Simulation summary

Within rev-vdW-DF2, solid Pd(C11H11N2)(acac) (C11H11N2 has SMILES Cc1cc(C)c(-c2ccccn2)[n-]1) (molecular crystal, SG P21/c, 8 f.u./primitive cell) is found to have a mean bond length ⟨d(Pd–O)⟩ of 2.002 Å, a mean bond length ⟨d(Pd–N)⟩ of 2.005 Å, a shortest intermolecular d(C···H) of 2.60 Å, an intermolecular d_min(H···H) of 2.05 Å, a shortest intermolecular d(N···H) of 2.62 Å and an intermolecular d_min(Pd···Pd) of 3.46 Å.